First-principles data

Crystal  Space group  System  Theory  Result
Co4Zn3Sn  I4/mmm  -  r2SCAN+rVV10  density of states within about 0.2 eV of the Fermi level 0.492 states/eV per atom
Pb2TiBiSe6  R-3  (0001) in-plane biaxial strain of -2%  DFT-r2SCAN  volume 28 Å³ per atom